Compound; Symmetry; Case; Functional; Result
WMoP2Sb2; Cm; -2.4% biaxial strain in the (001) plane; r2SCAN; "density of states within about 0.2 eV of the Fermi level 0.179 states/eV per atom; energy relative to the unstrained cell 19.40 meV/atom; mean in-plane stress, positive in tension -7.419 GPa"
Ni2AuAgIn2; Amm2, #38; -; MACE-MPA-0 (machine-learned potential); volume 19 Å³ per atom